DFT results

Formula & Space group & Case & Functional & Result \\
\hline
RbSnCl$_2$I(110) & P-1, no. 2 & 18.4 Å thick layer & DFT (r2SCAN) & electron affinity (EA) 3.25 eV \\
Sr$_2$Cu$_3$Al$_6$(10-10) & P-62m, no. 189 & 20.1 Å thick layer & hybrid DFT (HSE06) & E$_{vac}$ − E$_F$ 2.89 eV \\